Simulation summary

Q: What does r2SCAN+rVV10 give for the (001) surface of Sr4LaAsSe4 [P42/m]?
A: The surface energy is 0.6 J/m².

Task: estimate the r2SCAN result for the (211) face of PtIn [Pm-3m].
Answer: surface energy 0.8 J/m²

Task: estimate the r2SCAN result for the (118) face of La2AcNi6B6C3 [I4/mmm] (no spin).
Answer: surface energy 1.4 J/m²

Q: What does r2SCAN give for the (0001) face of Zr3AsS4 [R-3m]?
A: The surface energy is 0.0 J/m².

Task: estimate the r2SCAN result for the (10-2) face of ScHf9N12 [P2/m].
Answer: surface energy 1.5 J/m²

Q: What does r2SCAN give for the (510) face of Zr3Si [P42/n]?
A: The surface energy is 1.9 J/m².

Task: estimate the r2SCAN result for the (102) surface of In3AlAs4 [I-42m].
Answer: surface energy 0.6 J/m²

Task: estimate the r2SCAN result for the (100) face of MoZn4In8Sn3P16 [P-4m2].
Answer: surface energy 0.8 J/m²

Task: estimate the r2SCAN result for the (110) face of Ti5Re3OsPd [P4/mmm].
Answer: surface energy 2.9 J/m²

Q: What does r2SCAN give for the (11-20) surface of CoAl3 [P63/mmc] (no spin)?
A: The surface energy is 1.5 J/m².

Q: What does r2SCAN give for the (10-11) face of GaSiAsO6 [P312] (remark: may be polar)?
A: The surface energy is 1.3 J/m².

Task: estimate the r2SCAN result for the (11-23) face of CoMnScSbO6 [R3] (remark: may be polar).
Answer: surface energy 1.0 J/m²

Q: What does r2SCAN give for the (101) face of LiCuZnSiS4 [I-4]?
A: The surface energy is 0.5 J/m².

Q: What does r2SCAN give for the (110) surface of NaMoO3 [Pnma]?
A: The surface energy is 1.2 J/m².

Task: estimate the r2SCAN+rVV10 result for the (11-26) face of (SF6)(F2) [R-3] (remark: perhaps lowered by a distortion).
Answer: surface energy 0.1 J/m²

Task: estimate the r2SCAN+rVV10 result for the (123) face of LiNdCl4 [I41/a].
Answer: surface energy 0.4 J/m²

Task: estimate the r2SCAN+rVV10 result for the (401) face of CuAl3PN5 [C2221] (remark: may be polar).
Answer: surface energy 2.7 J/m²

Q: What does r2SCAN give for the (10-1) face of AgScHfSe4 [Pm]?
A: The surface energy is 0.3 J/m².

Q: What does r2SCAN give for the (111) face of Be19Sn3Ge20P38 [P2] (remark: may be polar)?
A: The surface energy is 1.1 J/m².

Task: estimate the r2SCAN result for the (31-2) face of Sr4Zn2TaSbO10F2 [Cm] (remark: may be polar).
Answer: surface energy 1.1 J/m²

Q: What does r2SCAN+rVV10 give for the (321) face of AsS3 [I213] (remark: perhaps lowered by a distortion)?
A: The surface energy is 0.4 J/m².

Q: What does r2SCAN give for the (201) face of CaSc2Hf2N5 [C2/m]?
A: The surface energy is 1.7 J/m².

Task: estimate the r2SCAN result for the (0001) face of Pa2AlC [P63/mmc].
Answer: surface energy 1.1 J/m²

Q: What does r2SCAN give for the (100) surface of CaLaN3 [I41md]?
A: The surface energy is 0.6 J/m².